DFT results

- AlTlSe₂ in I4/mcm, no. 140: r²SCAN+rVV10 hole effective mass in the heaviest direction 3.76 m_0, separation ΔE between the top valence band and the next lower band at the hole band edge 0.68 eV, minimum CB to CB+1 separation ΔE_min around the CBM 2.80 eV, closest approach in energy of the top valence band to the next lower band around the VBM 0.45 eV, absolute CBM offset between spin channels 0.00 eV, splitting between the spin-up and spin-down valence band maxima 0.00 eV
- Pb4OSe3 in Pmmn: r²SCAN+rVV10 hole effective mass in the heaviest direction 1.76 m_0, separation ΔE between the top valence band and the next lower band at the hole band edge 0.06 eV, minimum CB to CB+1 separation ΔE_min around the CBM 0.00 eV, closest approach in energy of the top valence band to the next lower band around the VBM 0.00 eV, average in-plane electron effective mass 0.16 m_0
- ZnCd₂Ge₃O₉ in P3̄, no. 147: r2SCAN hole effective mass in the heaviest direction 6.23 m_0, separation ΔE between the top valence band and the next lower band at the hole band edge 0.08 eV, minimum CB to CB+1 separation ΔE_min around the CBM 1.27 eV, closest approach in energy of the top valence band to the next lower band around the VBM 0.00 eV, absolute CBM offset between spin channels 0.00 eV, splitting between the spin-up and spin-down valence band maxima 0.00 eV
- Bi2Sn2S5 in P-3m1: r²SCAN+rVV10 hole effective mass in the heaviest direction 0.61 m_0, separation ΔE between the top valence band and the next lower band at the hole band edge 1.60 eV, minimum CB to CB+1 separation ΔE_min around the CBM 0.77 eV, closest approach in energy of the top valence band to the next lower band around the VBM 0.58 eV, mean in-plane effective mass of holes m_h* 0.61 m_0
- MgGa(CN2)N in P3m1: r2SCAN hole effective mass in the heaviest direction 3.67 m_0, separation ΔE between the top valence band and the next lower band at the hole band edge 0.00 eV, smallest direct gap between the first and second conduction bands near the band edge 2.73 eV, closest approach in energy of the top valence band to the next lower band around the VBM 0.00 eV
- YGeSbO₆ in R3, no. 146: a calculation of effective masses (r²SCAN on HSE06's structure, without spin-orbit coupling) (remark: or more) hole effective mass in the heaviest direction 50 m_0
- RhSeCl in C2/m, no. 12: r²SCAN+rVV10 hole effective mass in the heaviest direction 3.80 m_0, separation ΔE between the top valence band and the next lower band at the hole band edge 0.47 eV, minimum CB to CB+1 separation ΔE_min around the CBM 0.41 eV, closest approach in energy of the top valence band to the next lower band around the VBM 0.33 eV, electron mass m_n* along the lightest direction parallel to the layers 0.40 m_0, ratio of maximum to minimum in-plane electron effective mass 1.7
- SnBr₂ in Pnma, no. 62: r²SCAN+rVV10 hole effective mass in the heaviest direction 1.953 m_0, separation ΔE between the top valence band and the next lower band at the hole band edge 0.43 eV, limited electron density-of-states effective mass 1.98 m_0
- tetragonal CuI: r²SCAN+rVV10 hole effective mass in the heaviest direction 1.20 m_0, separation ΔE between the top valence band and the next lower band at the hole band edge 0.00 eV, minimum CB to CB+1 separation ΔE_min around the CBM 1.31 eV, closest approach in energy of the top valence band to the next lower band around the VBM 0.00 eV, average in-plane electron effective mass 0.23 m_0; vs observed: CuI (γ, F-43m): hole mass = 1.4 m_e
- TlNbS3 in Pnma: r²SCAN+rVV10 hole effective mass in the heaviest direction 1.94 m_0, separation ΔE between the top valence band and the next lower band at the hole band edge 0.19 eV, minimum CB to CB+1 separation ΔE_min around the CBM 0.00 eV, closest approach in energy of the top valence band to the next lower band around the VBM 0.00 eV, absolute CBM offset between spin channels 0.00 eV, splitting between the spin-up and spin-down valence band maxima 0.00 eV
- BeB2CN4 in Cm: r²SCAN+rVV10 hole effective mass in the heaviest direction 3.34 m_0, separation ΔE between the top valence band and the next lower band at the hole band edge 0.97 eV, minimum CB to CB+1 separation ΔE_min around the CBM 0.84 eV, min[E_VB1(k) − E_VB2(k)] for the top two valence bands near the VBM 0.48 eV
- orthorhombic Ca2Si in Pnma: r²SCAN+rVV10 hole effective mass in the heaviest direction 1.82 m_0, separation ΔE between the top valence band and the next lower band at the hole band edge 0.43 eV, minimum CB to CB+1 separation ΔE_min around the CBM 0.69 eV, closest approach in energy of the top valence band to the next lower band around the VBM 0.33 eV, average effective mass of the heavier carrier 0.54 m_0, e–h directional contrast 36.8